First-principles data

Fe2BiSbO8 (space group Immm) was studied in SevenNet-l3i5 (machine-learned potential) (remark: not the ground state), where its elastic Debye temperature equals 466.7 K.
ordered KLiSe0.5Te0.5 (space group P4mm, #99) (uniaxial strain ∥ [110]: -1.2%) was studied in PBEsol, where its lowest optical phonon at the zone centre (negative if imaginary) equals 78.81 cm⁻¹, its mean electronic relative permittivity equals 4.397 and its long-wavelength refractive index (mean over directions) equals 2.097.
BaSr2Mg (space group P4/mmm, #123) was studied in r2SCAN, where its volume equals 49.4 Å³/atom.
TiTaN2 (space group Pmmn, #59) was studied in PET-OMat-S (machine-learned potential), where its lowest optical phonon at the zone centre (negative if imaginary) equals 131.6 cm⁻¹.